Simulation summary

When orthorhombic In3GaAs2Sb2 (Pmm2) (+1.5% biaxial strain in the (001) plane) is calculated with r²SCAN, the energy relative to the unstrained cell is 3.017 meV/atom and the mean in-plane stress, positive in tension is 1.072 GPa. We ran SevenNet-l3i5 (machine-learned potential) on rhombohedral strontium platinum nickel oxide Sr2PtNiO6 (R-3) (-1.5% biaxial strain in the (11-20) plane, other dimensions held) and found that its energy relative to the unstrained cell is 5.005 meV/atom and its mean in-plane stress, positive in tension is -4.270 GPa. When α-AgSbS2 (C2/c) (+1.2% biaxial strain in the (100) plane) is calculated with PET-OMat-S (machine-learned potential), the energy relative to the unstrained cell is 0.594 meV/atom and the mean in-plane stress, positive in tension is 0.321 GPa. We ran EAM (force field) on Fe5Co2Ni5 (C2/m) (+3.38% shear strain between [010] and [001]) and found that its energy relative to the unstrained cell is 4.055 meV/atom and its shear stress is 3.408 GPa. When orpiment (As2S3) (P2_1/c) (-2% biaxial strain in the (010) plane) is calculated with PET-OMat-S+D3(BJ) (machine-learned potential), the energy relative to the unstrained cell is 5.368 meV/atom and the mean in-plane stress, positive in tension is -2.005 GPa. We ran GGA-PBEsol on monoclinic lead bismuth tantalum oxide Pb2BiTaO6 (C2/m) (-3% biaxial strain in the (100) plane, other dimensions held) (remark: doubtful) and found that its energy relative to the unstrained cell is 30.48 meV/atom. When orthorhombic ruthenium platinum nickel silicide RuPt4NiSi4 (Amm2) (+1% uniaxial strain along [100], other dimensions held) is calculated with PET-OMat-S (machine-learned potential), the energy relative to the unstrained cell is 1.448 meV/atom and the uniaxial stress, positive in tension is 3.137 GPa. When tetragonal intermetallic NiPt6In (P4/mmm) (+1% biaxial strain in the (100) plane) is calculated with MACE-MPA-0 (machine-learned potential), the energy relative to the unstrained cell is 1.801 meV/atom and the mean in-plane stress, positive in tension is 1.803 GPa.